DFT results

compound & symmetry & functional & remark & calculated band gap E$_g$ [eV] \\
\hline
LuOAt & Pmmn & HSE06 hybrid DFT & - & 3.26 \\
TlBH$_4$ & P6$_3$mc & HSE06 hybrid DFT & - & 4.31 \\
Mg$_4$As$_2$Se & R$\bar{3}$m & HSE06 hybrid DFT & - & 1.90 \\
CsNaTiO3 & Cmcm & DD-r²SCANH with spin-orbit coupling & - & 6.61 \\
Sr$_2$UN$_3$Br & P4/nmm & HSE06 hybrid DFT & - & 2.30 \\
Ni$_3$InSnSe$_2$ & R$\bar{3}$m & r2SCAN meta-GGA & - & 0.00 \\
Hf$_2$N$_2$S & P$\bar{3}$m1 & HSE06 hybrid DFT & - & 1.77 \\
Sr$_2$VN$_3$ & C2/c & HSE06 hybrid DFT & - & 2.55 \\
Ca$_2$N & P6$_3$/mmc & r²SCAN+rVV10 & - & 0.00 \\
BiInS$_2$Cl$_2$ & P2$_1$/m & HSE06 hybrid DFT & - & 2.72 \\
CsCuS$_2$ & Cmcm & r²SCAN+rVV10 & - & 0.80 \\
Nb$_6$NiPd & Pm$\bar{3}$ & r²SCAN+rVV10 & - & 0.00 \\
Th2Sn & P63/mmc & r2SCAN meta-GGA & - & 0.00 \\
Ca5MgTi6O18 & P3 & HSE06 hybrid DFT & - & 5.33 \\
NdTaO$_4$ & P2/c & HSE06 hybrid DFT & 4f levels left out & 5.59 \\
Y$_2$O$_2$(SO$_4$) & C2/c & HSE06 hybrid DFT & - & 6.97 \\